Computed values

At the r2SCAN with HSE06 band edges + a polaron self-interaction correction level, Gd on Mg's site in MgAl2O4 spinel (space group Fd-3m) (remark: the host's gap may be too narrow; this method missed its lab check; 4f levels left out) shows a (+1/0) donor level above the valence band of 6.83 eV and a (+1/0) donor level below the conduction band of 0.36 eV.
At the LDA level, zinc blende Zn0.67Mg0.33O with S on 8.33% of the anion sites (stress-free, one quasi-random Zn32Mg16O44S4 cell) (remark: not checked against measurements) shows an energy above the wurtzite phase of 21.8 meV per formula unit.
According to r2SCAN-D4//ωB97X-D3(BJ), the product complex of the gas-phase protolysis TiHCl3 + H2 → TiH2Cl2 + HCl (singlet) (remark: not checked against measurements) has a relative enthalpy ΔH at 298 K (isolated reactants taken as zero) of 175.8 kJ mol⁻¹.
According to r2SCAN-D4//ωB97X-D3(BJ), the protonolysis reaction SiH2Cl2(g) + PH3(g) → PH2SiH2Cl(g) + HCl(g) has a ΔHr(T = 298 K) of 71.5 kJ mol⁻¹.